First-principles data

Crystal  Space group  Case  Method  Result
BaMgSe2  Pnma  -  r2SCAN+rVV10  shear modulus 20 GPa; Young's modulus 52 GPa
orthorhombic MnNiRh<sub>2</sub>Ga<sub>2</sub>  Immm, no. 71  (110) face  DFT-r2SCAN  surface energy 1.84 J/m2